First-principles data

half-monolayer (2×1) phase of O in triply coordinated sites on Mo(110), surface Mo atom (bonded to 10 Mo, and to Cl and Hf of the adsorbate; 1.1 Å below the adsorbate-free surface's top heavy atom) beside the adsorbed product of the step HfCl4 → HfCl3* + Cl*, adsorbed at a surface density of 0.89 × 10¹⁴ per cm² by r2SCAN on r2SCAN+rVV10 geometries (remark: the product may have lower forms) => Mo Bader charge (ground state) 0.16 e, Bader charge on core-ionised Mo, counting the hole's positive charge -0.27 e